Q: What does r2SCAN + SOC give for hole-type charge carriers in Ba<sub>3</sub>SbBO<sub>3</sub> in P6<sub>3</sub>/mmc?
A: The maximum PF/τ at 900 K is 32 ×10¹⁰ W/(m K² s).

Q: What does r2SCAN give for gold indium phosphide (AuInP<sub>2</sub>) in C2/m?
A: The EFG V<sub>zz</sub> (Au) is -36.9 ×10²¹ V/m², the EFG asymmetry parameter η at the Au site is 0.23, the magnitude of e²qQ/h at the Au site is 488 MHz and the highest pure quadrupole resonance frequency of gold is 246 MHz.

Task: estimate the r2SCAN result for La<sub>6</sub>AgGa intermetallic in I4/mmm.
Answer: energy of cohesion 3.91 eV/atom, total density of states (TDOS) at E<sub>F</sub> 0.82 per eV per atom, bare electronic specific heat coefficient γ 15.36 mJ/(mol K²) and ρ<sub>calc</sub> 6.34 g/cm^3

Q: What does r2SCAN give for BaMoO3 in C2221?
A: The Curie–Weiss temperature is -120 K and the smallest spin wave velocity is 18 km/s.

Q: What does HSE06 give for Ga<sub>Ge</sub> in SnGeTe<sub>2</sub> in R3m?
A: The trap level E<sub>t</sub> − E<sub>v</sub> (+/0) is 0.01 eV, the donor ionization energy (+/0) is 0.27 eV, the acceptor ionization energy (0/-) is 0.11 eV and the trap depth E<sub>c</sub> − E<sub>t</sub> (0/-) is 0.17 eV.

Task: estimate the r2SCAN with HSE06 band edges result for P<sub>Si</sub> in Mg<sub>2</sub>GeSiN<sub>4</sub> in Pmn2<sub>1</sub> (Δμ at the growth limit of lowest defect ΔH<sub>f</sub>).
Answer: defect formation energy with E<sub>F</sub> halfway between the VBM and CBM 0.61 eV

Q: What does r2SCAN give for V<sub>2</sub>Ni<sub>3</sub>Rh<sub>3</sub> intermetallic in Pmmm?
A: The magnetic Curie temperature is 191 K, the MFA critical temperature T<sub>c</sub> is 216 K, the Curie–Weiss temperature is 216 K and the magnon band width is 264 meV.

Task: estimate the r2SCAN result for the 193Ir Mössbauer spectrum of Sr2IrO3 in Immm.
Answer: Ir Mössbauer ΔE<sub>Q</sub> -1.18 mm/s, EFG V<sub>zz</sub> (Ir) -7.64 ×10²¹ V/m² and EFG asymmetry parameter η at the Ir site 0.06

Task: estimate the r2SCAN result for BaPdPtAl<sub>5</sub> intermetallic in Imm2.
Answer: EFG asymmetry parameter η at the Pd site 0.59

Task: estimate the r2SCAN + SOC result for C<sub>2</sub>H<sub>8</sub>Cl<sub>2</sub>MnN<sub>4</sub>O<sub>2</sub> in Iba2.
Answer: magnetocrystalline anisotropy coefficient 0.073 MJ/m³ and MAE 0.091 meV per magnetic atom

Task: estimate the r2SCAN result for Ba<sub>4</sub>CaMg<sub>3</sub> intermetallic in Pmmm.
Answer: ρλ product along the least favorable axis 63.9 ×10⁻¹⁶ Ω m²

Task: estimate the r2SCAN result for SrPt2As2 in P4/nmm.
Answer: energy width ΔE of the hyperbolic window 0.00 eV